When an O atom (bonded to 1 Ga and 3 Zn; 3.38 Å from the defect) at interstitial H (charge -1; as a hydroxyl; nearest metals Ga at 2.3 Å, Zn at 2.4 Å, In at 2.6 Å, Zn at 2.9 Å and In at 3.0 Å) in low-density a-InGaZnO₄ (ρ = 4.75 g/cm³) is calculated with DFT (r2SCAN) (remark: such values missed their lab check; a learned potential made the glass; metals trap two of the electrons, and in HSE06 such forms are almost never as stable as charge +1), the oxygen-17 quadrupolar coupling C_Q is -1.51 MHz and the quadrupolar asymmetry is 0.78. We ran hybrid DFT (HSE06) on F on O's site next to interstitial N in monoclinic HfO2 (space group P21/c) (in its lowest form at each charge) (remark: the pair may not be bound; not checked against measurements) and found that its ΔEf (q = +2, EF = E_VBM) at a hydrostatic volume change ΔV/V0 = -1.5% is 64 meV, its ΔEf (q = +2, EF = E_VBM) at a hydrostatic volume change ΔV/V0 = +1.5% is -80 meV, its formation energy at -2% (001) biaxial strain relative to the unstrained crystal, charge state +2, Fermi level at the valence band maximum is 62 meV, its formation energy at +2% (001) biaxial strain relative to the unstrained crystal, charge state +2, Fermi level at the valence band maximum is -133 meV, its change in defect formation energy at -1% strain under uniaxial stress along [100], charge state +2, Fermi level at the VBM is -27 meV and its change in defect formation energy at +1% strain under uniaxial stress along [100], charge state +2, Fermi level at the VBM is 24 meV. When isolated W atom on substrate-free 1H-MoS₂ single layer with a through-thickness S divacancy, one S atom missing from each face at the same lateral site (at the site where it adsorbs) is calculated with r2SCAN+rVV10 (remark: this method missed its lab check), the magnitude of z relative to the sheet midplane is 1.51 Å. When the reaction Ga (adatom) + Si (top layer) → Ga (top layer) + Si (adatom) (incorporation of an adatom) on clean Si(001)-(2×1) surface (periodic surface cell, 2.36 nm²) is calculated with HSE06-D3(BJ)//r2SCAN+rVV10 (remark: not checked against measurements), the reaction energy for incorporation (negative = exothermic) is 0.11 eV.